Calculated properties

WSi2 in I4/mmm, free-standing 1.26 nm diameter [110] nanowire, 42 atoms per repeat, as W14Si28; PBEsol on rescaled r²SCAN geometries (remark: functionals differ widely on its moments; its moments gain little, and may vanish with more k-points); highest atom-resolved magnetic moment: 0.00 Bohr magnetons